Calculations on a vacancy–hydrogen defect pair (Vac_O–Hᵢ) in monoclinic hafnia (O site with 3 Hf ligands, mean bond length 2.08 Å, net spin moment 0 μB when the charge is +3 and 1 μB when it is +2) with r2SCAN (remark: one charge is never the lowest (negative U); the pair isn't bound at some charges; such barriers missed their lab check, and real ones can be far lower) yield a Marcus barrier for electron capture in charge state +3 of 0.09 eV.